[r²SCAN] cubic Tm4Ir7Ge6 (Im-3m, #229), (110) facet: surface energy per unit area = 1.94 J/m2
[r²SCAN] monoclinic Dy2Cu3Ga (Cm, #8): D_calc = 9.01 g/cm^3, decomposition energy ΔEd (compound minus competing phases) = 21 meV per atom, Fermi-level density of states = 0.58 per eV per atom
[HSE06+D3] monoclinic Cu2CdSnSeS3 (Cm, #8): computed bandgap = 1.16 eV
[r²SCAN] tetragonal V2Co (I4/mmm, #139): bulk modulus B = 204 GPa
[r²SCAN] tetragonal TiTa8 (I4/mmm, #139): bulk modulus B = 186 GPa
[r2SCAN+rVV10] orthorhombic RbTb2Ag3Te5 (Cmcm, #63), (010) facet: surface energy per unit area = 0.41 J/m2
[r2SCAN+rVV10] Ti3SnO8 (P2): net magnetic moment μ = 0.00 μB per atom
[r2SCAN+rVV10] B19′ ZrCu: shear modulus μ = 38 GPa, Young's modulus = 103 GPa; vs measured: ZrCu (amorphous): shear modulus = 28.7 GPa (ultrasonic velocity), Young's modulus = 84 GPa (metallic glass, compression test)
[r²SCAN] orthorhombic Mg16SbS15 (Fmm2, #42), (131) facet: surface energy per unit area = 0.73 J/m2
[r²SCAN] Ti3Mo2Ge3 (P63/mcm): average volume per atom = 15.8 A^3/atom
[r²SCAN] tetragonal TiMnIr2 (P4/mmm, #123), (211) facet: surface energy per unit area = 2.62 J/m2
[the study of a magnetic slab (r2SCAN)] Mn2CoGe (Imm2): surface enhancement of the magnetic moment of the most magnetic element = 0.39 μ_B
[r2SCAN+rVV10] CdAlAsTe (R3m), neutral Te vacancy, Te-rich: E_form = 1.48 eV
[r2SCAN+U] orthorhombic LiVSiO4 (Cmcm, #63): D_calc = 3.66 g/cm^3, decomposition energy ΔEd (compound minus competing phases) = 9 meV per atom
[r²SCAN] RbNa3Ag8 (R3m): D_calc = 6.44 g/cm^3, decomposition energy ΔEd (compound minus competing phases) = 41 meV per atom, cohesion energy = 2.26 eV per atom, Fermi-level density of states = 0.28 per eV per atom
[r2SCAN+rVV10] orthorhombic NbRhP (Pnma, #62): net magnetic moment μ = 0.00 μB per atom